Computed values

## β-Ga1.75In0.25O3/β-AlGaO3 heterojunction, strained to β-Al0.25Ga1.75O3 (010)
a dielectric-dependent hybrid+SOC results
remark: this method failed a lab check: barrier for holes
valence band offset ΔEv (positive if lower in β-AlGaO3): -0.0290 eV

## Fm-3m Cs2ZrCl6(111) on R-3m RbLaO2(0001)
r2SCAN+rVV10 with HSE06 band edges results
valence band offset ΔEv (positive if lower in RbLaO2): -3.76 eV
conduction band offset ΔEc (positive if lower in RbLaO2): -3.58 eV

## Pnma SrTa2O6(100) on R3c BiFeO3(11-20)
r2SCAN+rVV10 results
ideal work of separation (W_sep): 2.31 J m-2
minimum atom–atom distance between film and substrate: 1.91 Å
interface dipole barrier: -0.239 eV

## tetragonal germanium dioxide (110) with a cubic silver(110) overlayer, fit 2
r2SCAN+rVV10 results
minimum atom–atom distance between film and substrate: 2.23 Å
interface dipole barrier: -1.51 eV

## trigonal aluminum arsenate (01-12) with a cubic NdPdBi(110) overlayer
r2SCAN+rVV10 results
ideal work of separation (W_sep): 1.88 J m-2
minimum atom–atom distance between film and substrate: 2.29 Å
interface dipole barrier: -2.29 eV

## Ta(110) on Sr2TiO4(001) (K2NiF4 structure)
r2SCAN+rVV10 results
interface distance d_int: 2.31 Å

## 1T-TaS2 contact to 1L tin disulfide
r2SCAN+rVV10 with HSE06 band edges results
remark: this method failed a lab check: a barrier's change between two contacts, against spectra
Schottky barrier height for electrons: 0.343 eV
Schottky barrier height for holes: 2.12 eV

## rhombohedral zinc metastannate (11-20) with a cubic tantalum(110) overlayer
r2SCAN+rVV10 results
remark: this method failed a lab check: work of separation
ideal work of separation (W_sep): 4.10 J m-2

## 1L-tungsten sulfoselenide/1L-PtSeTe
HSE06 with r2SCAN's spin-orbit shift results
computed band gap of PtSeTe: 1.13 eV
computed band gap of WSeS: 1.90 eV

## P6/mmm YbSi2(11-20) on R-3m Bi2Se3(0001)
r2SCAN+rVV10 results
minimum atom–atom distance between film and substrate: 2.96 Å
interface dipole barrier: -0.646 eV

## monoclinic lanthanum disilicate (001) with a hexagonal magnesium(10-10) overlayer, fit 3
r2SCAN+rVV10 results
remark: this method failed a lab check: work of separation
ideal work of separation (W_sep): 1.10 J m-2

## tetragonal calcium tungstate (112) with a hexagonal praseodymium(0001) overlayer
r2SCAN+rVV10 results
remark: this method failed a lab check: work of separation
ideal work of separation (W_sep): 1.64 J m-2

## Pm-3m Sr3SnO(110) on Pm-3m Ni3Si(110)
r2SCAN+rVV10 results
minimum atom–atom distance between film and substrate: 2.69 Å

## Fm-3m NaBr(110) on P21/c As2S3(010)
r2SCAN+rVV10 results
ideal work of separation (W_sep): 0.258 J m-2
minimum atom–atom distance between film and substrate: 3.02 Å
interface dipole barrier: 0.278 eV

## cubic gallium arsenide (110) with a tetragonal copper aluminum disulfide (101) overlayer
r2SCAN+rVV10 results
ideal work of separation (W_sep): 0.765 J m-2
minimum atom–atom distance between film and substrate: 2.29 Å
interface dipole barrier: 0.258 eV

## Pm-3m LaMg(111) on Fm-3m HfO2(111), fit 3
r2SCAN+rVV10 results
minimum atom–atom distance between film and substrate: 2.01 Å
interface dipole barrier: 0.217 eV

## hexagonal molybdenum disulfide (0001)/tetragonal lanthanum copper oxysulfide (001)
r2SCAN+rVV10 with HSE06 band edges results
valence band offset ΔEv (positive if lower in LaCuOS): -0.561 eV
conduction band offset ΔEc (positive if lower in LaCuOS): -1.97 eV

## tetragonal AlGaAs2(100) [zincblende (110)] with a tetragonal bismuth oxyselenide (112) overlayer, fit 2
r2SCAN+rVV10 results
ideal work of separation (W_sep): 0.994 J m-2
minimum atom–atom distance between film and substrate: 1.75 Å
interface dipole barrier: -1.11 eV

## rhombohedral NaScO2(0001)/titanium dioxide (101) [P4_2/mnm]
r2SCAN+rVV10 with HSE06 band edges results
valence band offset ΔEv (positive if lower in TiO2): 2.22 eV
conduction band offset ΔEc (positive if lower in TiO2): 4.64 eV

## Pm-3m TlBr(110) on I41/amd TiO2(112), fit 2
r2SCAN+rVV10 with HSE06 band edges results
valence band offset ΔEv (positive if lower in TiO2): 2.00 eV
conduction band offset ΔEc (positive if lower in TiO2): 0.254 eV

## Fm-3m Rb2Te(110) on Pm-3m BaSnO3(110)
r2SCAN+rVV10 results
ideal work of separation (W_sep): 0.897 J m-2
minimum atom–atom distance between film and substrate: 2.78 Å
interface dipole barrier: -1.39 eV

## silicon carbide (100) [F-43m] with a rhombohedral germanium telluride (11-20) overlayer, fit 2
r2SCAN+rVV10 results
ideal work of separation (W_sep): 2.99 J m-2
minimum atom–atom distance between film and substrate: 1.98 Å
interface dipole barrier: 0.194 eV

## strontium titanate/potassium niobate heterojunction, strained to KNbO3 (001)
a dielectric-dependent hybrid+SOC results
valence band offset ΔEv (positive if lower in KNbO3): 0.169 eV
computed band gap of SrTiO3: 3.36 eV
computed band gap of KNbO3: 2.89 eV

## palladium(111) coating on yttrium orthoaluminate (100)
r2SCAN+rVV10 with HSE06 band edges results
Schottky barrier height for electrons: 3.87 eV